GaAl6P3As4 in C2/m | r2SCAN meta-GGA | incompressibility: 92 GPa
orthorhombic tin sulfide SnS in Cmc2₁, orthorhombic | HSE06 hybrid DFT | calculated band-gap energy: 1.08 eV [observed: SnS (Pnma): band gap = 1.08 eV (300 K, optical absorption)]
tetragonal sodium lithium aluminum iodide Na₂LiAlI₄ in I4/mmm, tetragonal | HISS+SOC | electron effective mass m*: 0.24 m_e
trigonal GaAl₂PSb₂ in P3m1, trigonal | DFT-LDA (remark: doubtful: it includes the strain energy of another functional's geometry) | formation energy from the elements: -0.17 eV per atom